First-principles data

[BLYP] LaLuTa2O8 in P2, tin on the tantalum site (site 2 of 2), 1 in 4: total magnetization of the cell = 1 μ_B, largest on-site spin moment = 0.295 μ_B
[HSE06] MnGaGe in P4/nmm, antimony on the germanium site, 1 in 8 (remark: doubtful): total magnetization of the cell = 31.06 μ_B
[TASK] Cd5ZnSe2Te4 in P3m1, antimony on the tellurium site (site 2 of 4), 1 in 16 (remark: doubtful: the moment doesn't fit the electron count, so bands are partly filled on this k-mesh): total magnetization of the cell = 0.849 μ_B, largest on-site spin moment = 0.195 μ_B
[optB86b-vdW] RbLaSiC4N8 in I-4, neutral nitrogen vacancy (3-fold site), 30-atom cell: total magnetization of the cell = 1 μ_B, largest on-site spin moment = 0.239 μ_B
[r²SCAN+D3(BJ)] AsNbO4 in P-1, neutral antisite niobium on the arsenic sublattice, 36-atom cell: total magnetization of the cell = 2 μ_B
[MS1] M-type GdTaO4 in C2/c, Na substituting for Ta, 1 in 4 (remark: doubtful): total magnetization of the cell = 10 μ_B, largest on-site spin moment = 6.816 μ_B
[r2SCAN] cubic AlN in F-43m, gold on the aluminum site, 1 in 16: total magnetization of the cell = 2 μ_B, largest on-site spin moment = 0.436 μ_B
[r2SCAN] Al2O3 in Pm, nitrogen on the oxygen site (site 8 of 9), 1 in 18: total magnetization of the cell = 1 μ_B, largest on-site spin moment = 0.639 μ_B
[r²SCAN+rVV10] NbS2F2 in P-1, neutral niobium vacancy, 30-atom cell: total magnetization of the cell = 1 μ_B, largest on-site spin moment = 0.296 μ_B
[WC] Zn4SeTe3 in P3m1, neutral Zn interstitial, 32-atom cell: total magnetization of the cell = 0.026 μ_B, largest on-site spin moment = 0.007 μ_B
[BEEF-vdW] Li6PO5Cl in F-43m, neutral Li vacancy, 52-atom cell: total magnetization of the cell = 1 μ_B, largest on-site spin moment = 0.627 μ_B
[r²SCAN+D3(BJ)] RbAlS2 in Ama2, iodine on the sulfur site (5-fold site), 1 in 16 (remark: doubtful: it relaxed to a cell whose proportions differ from the given one's by over 8%): total magnetization of the cell = 1 μ_B, largest on-site spin moment = 0.136 μ_B
[r2SCAN] Li2TeI6, antimony on the tellurium site in a sheet, 1 in 7: total magnetization of the cell = 1 μ_B, largest on-site spin moment = 0.114 μ_B
[r2SCAN] CaPdF5 in C2/c, oxygen on the fluorine site (site 1 of 3), 5% O (remark: doubtful: a missing or small moment may come from starting with too little spin, or none): total magnetization of the cell = 1 μ_B, largest on-site spin moment = 0.659 μ_B
[PBEsol] Na3Ca3AlP4 in P6_3mc, silicon on the phosphorus site (4-fold site), 1 in 16 (remark: doubtful: the moment doesn't fit the electron count, so bands are partly filled on this k-mesh): total magnetization of the cell = 0.889 μ_B, largest on-site spin moment = 0.210 μ_B
[PBEsol] AgGa2S3I in P1, neutral iodine vacancy, 35-atom cell: total magnetization of the cell = 1 μ_B, largest on-site spin moment = 0.158 μ_B
[r²SCAN+rVV10] α-Cu3V2O8, bismuth on the copper site (4-fold site), 1 in 6: total magnetization of the cell = 4 μ_B, largest on-site spin moment = 0.636 μ_B
[HSE06] Ru3Rh in P-6m2, Co substituting for Rh (site 2 of 2), 16.7% Co (remark: doubtful): total magnetization of the cell = 1.841 μ_B
[r2SCAN] Fe25Ir2 in R3m, far pair (remark: doubtful): total magnetization of the cell = 66.99 μ_B
[r2SCAN] Bi2Si3O9 in P6_3/m, vanadium on the bismuth site, 1 in 4: total magnetization of the cell = 1.999 μ_B, largest on-site spin moment = 1.877 μ_B
[PBEsol+SOC] MgCdHgS3 in Cm, neutral mercury vacancy (site 2 of 2), 24-atom cell (remark: doubtful: the moment doesn't fit the electron count, so bands are partly filled on this k-mesh): total magnetization of the cell = 1.48 μ_B, largest on-site spin moment = 0.265 μ_B, largest orbital moment magnitude on any atom = 0.010 μ_B
[r2SCAN] ScBi2InO6 in R3, cadmium on the scandium site, 25% Cd: total magnetization of the cell = 1 μ_B, largest on-site spin moment = 0.186 μ_B
[MS-PBEl] rhombohedral perovskite LaGaO3, chromium on the gallium site, 1 in 8: total magnetization of the cell = 2.998 μ_B, largest on-site spin moment = 2.768 μ_B
[r²SCAN+D3(BJ)] CsNaPH in P3m1, Mg substituting for Na, 1 in 9: total magnetization of the cell = 1 μ_B
[AM05] Ga4Al3P3As4 in R3m, neutral phosphorus self-interstitial, 42-atom cell (remark: doubtful): total magnetization of the cell = 0.307 μ_B, largest on-site spin moment = 0.063 μ_B
[PBEsol+U] MgCrP2O7 in C2, As substituting for P, 12.5% As: total magnetization of the cell = 16 μ_B, largest on-site spin moment = 3.844 μ_B
[r²SCAN+rVV10] Ca3V2O8 in C2/m, iron on the calcium site (site 1 of 2), 1 in 12: total magnetization of the cell = 4 μ_B, largest on-site spin moment = 3.591 μ_B
[r2SCAN] Sr2CuP2O8 in C2/m, neutral oxygen self-interstitial, 26-atom cell (remark: not the ground state): total magnetization of the cell = 2 μ_B, largest on-site spin moment = 0.708 μ_B
[MS0] sphalerite-type CdTe, niobium on the cadmium site, 25% Nb: total magnetization of the cell = 2.969 μ_B, largest on-site spin moment = 1.820 μ_B
[Hartree-Fock] CaFeSbO5 in C2/c, neutral iron vacancy, 32-atom cell: total magnetization of the cell = 4 μ_B, largest on-site spin moment = 4.430 μ_B
[r2SCAN] CdGaNO in Pca2_1, mercury on the gallium site, 1 in 8: total magnetization of the cell = 1 μ_B, largest on-site spin moment = 0.470 μ_B
[PBEsol] orthorhombic Ba2SiO4 in Pnma, hydrogen on the oxygen site (site 2 of 3), 1 in 16: total magnetization of the cell = 1 μ_B, largest on-site spin moment = 0.077 μ_B